Calculated properties

compound  case  method  remark  mean energy of the second-lowest majority-spin W d level in the conduction band relative to the VBM [eV]  onset of the second-lowest majority-spin W d-derived conduction-band level above the VBM [eV]  highest energy of the second majority-spin W d-like level from the bottom in the conduction band above the top of the valence band [eV]  electron occupancy of the next-to-lowest majority-spin W d level lying in the conduction band [%]  W projection of the second-lowest majority-spin W d-like band in the CB [%]
MgZnO2 (Pmc21) with 12.5% of the Zn sites occupied by W (2.6×10²¹ cm⁻³)  ordered alloy, periodic array of neutral dopants, at the undoped r2SCAN lattice, site symmetry m, no spin-orbit coupling  HSE06 on r2SCAN geometries  not checked against measurements; the host is distorted throughout the cell; another form is close in energy, and other methods may prefer it; the valence band edge is ill-defined  7.68  7.24  8.29  0.0  37